Within DFT-r2SCAN, a substitutional Y impurity at the La site in TiLaPO (P4/nmm, no. 129) (1 in every 8 substituted) is found to have an energy of substitution of 0.1 eV.

Within r2SCAN+rVV10, a neutral Pd vacancy in Ni$_4$PdTi (F$\bar{4}$3m, no. 216) (supercell size: 24 atoms) is found to have a near-Fermi-level density of states (DOS, window half-width ≈ 0.4 eV) of 0.956 states/eV per atom.

The (010) surface of Sc2TiRu3Si3 (Amm2) (17.4 Å film) was studied in HSE12, where its near-Fermi-level density of states (DOS, window half-width ≈ 0.2 eV) equals 0.283 states/eV per atom.

Within DFT-r2SCAN, Sr$_6$N$_2$BiSb (Fm$\bar{3}$m, no. 225) is found to have a polycrystalline transverse sound velocity of 2.807 km s⁻¹ and a Debye characteristic temperature from elastic data of 301.9 K.

Within DFT (LDA), Au$_3$Mg$_5$ (101) (I4/mcm, no. 140) (11.9 Å thick) (remark: doubtful: it includes the strain energy of another functional's geometry) is found to have a surface energy per unit area of 1.1 J/m2.

Within DFT-r2SCAN, AcNaTe$_2$ (11$\bar{2}$0) (R$\bar{3}$m, no. 166) (4.7 Å thick) is found to have a conduction band minimum below the vacuum level of 2.4 eV.

Within PET-OMat-S (machine-learned potential), a substitutional Li impurity at the Zn site in ZnRb$_2$GeSe$_4$ (I$\bar{4}$2m, no. 121) (1 in every 4 substituted) is found to have an energy of substitution of -0.2 eV.

Within DFT-r2SCAN, a substitutional Sb impurity at the W site in AlWO$_4$ (Cmmm, no. 65) (1 in every 4 substituted) (remark: doubtful: the average over energy may be far from the value at the Fermi level itself, and can even change the other way) is found to have a near-Fermi-level density of states (DOS, window half-width ≈ 0.4 eV) of 0.234 states/eV per atom.

A neutral O interstitial in LaGe5 (Immm) (24-atom cell) was studied in DFT-HSE06, where its near-Fermi-level density of states (DOS, window half-width ≈ 0.4 eV) equals 0.331 states/eV per atom.

Within vdW-DF-cx, ZnPdNbTi (110) (P4mm, no. 99) (5.9 Å thick) (remark: doubtful: it includes the strain energy of another functional's geometry) is found to have a surface energy per unit area of 2.2 J/m2.

Within r2SCAN+SOC, Al$_4$RhRu$_3$ (110) (P4/mmm, no. 123) (6.3 Å thick) (remark: doubtful: it includes the strain energy of another functional's geometry) is found to have a surface energy per unit area of 2.4 J/m2.

GaPd$_2$Pt$_2$Fe$_4$Si$_2$Ge (I4mm, no. 107) was studied in SevenNet-0 (machine-learned potential), where its V/N equals 13 Å^3/atom.

Within PET-OMat-S (machine-learned potential), a substitutional Ge impurity at the Co site in B2 GaCo (1 in every 16 substituted) is found to have an energy of substitution of 2.6 eV.

Within DFT-r2SCAN, RuLaCa$_2$O$_6$ (Pc, no. 7) (remark: not the ground state) is found to have a lattice parameter a of 5.604 Å, a lattice parameter b of 5.853 Å and a c lattice constant of 9.805 Å.

Fe$_2$YGeP (100) (I4mm, no. 107) (5.8 Å thick) was studied in DFT (LDA), where its net spin moment equals 0.2 Bohr magnetons per atom.

RbI$_3$ (001) (Pnma, no. 62) (14.7 Å thick) was studied in DFT-r2SCAN, where its calculated minimum direct band gap equals 2.174 eV.

A substitutional Sb impurity at the S site in Sc$_2$CS (P6$_3$/mmc, no. 194) (1 in every 8 substituted) was studied in DFT-HSE06, where its energy of substitution equals 4.5 eV.

Within PET-OMat-S (machine-learned potential), a substitutional Ni impurity at the Fe site in Al$_6$Fe (Cmcm, no. 63) (1 in every 4 substituted) is found to have an energy of substitution of 0.2 eV.

ordered W$_{1.5}$Mo$_{1.5}$Al (R32, no. 155) was studied in mTASK, where its near-Fermi-level density of states (DOS, window half-width ≈ 0.4 eV) equals 0.357 states/eV per atom.

The neutral Zr self-interstitial in AgZr$_4$ (I4/mmm, no. 139) (in the zirconium-rich limit, using a cell of 25 atoms) was studied in DFT-r2SCAN, where its defect formation energy equals 3.9 eV.

Within DFT-PBEsol, NiAsS (100) (Pca2$_1$, no. 29) (11.2 Å thick) is found to have a near-Fermi-level density of states (DOS, window half-width ≈ 0.2 eV) of 0.461 states/eV per atom.

Within DFT-HSE06, Sn$_3$Co$_2$Y$_3$ (010) (C2/m, no. 12) (4.3 Å thick) is found to have a work function φ of 4.1 eV.

A substitutional vanadium impurity at the Ta site (site 2 of 2) in calciotantite (Ta$_4$CaO$_{11}$) (1 in every 8 substituted) was studied in DFT-HSE06, where its lattice parameter a equals 6.251 Å, its c lattice constant equals 12.10 Å, its average of the 6 shortest interatomic distances from the doping site equals 1.917 Å and its ΔV$_{atom}$/V$_{atom}$ equals -1.072 %.

Within DFT-PBEsol, a substitutional F impurity at the N site in anti-NiAs-type NbN (1 in every 18 substituted) is found to have an energy of substitution of 2.0 eV.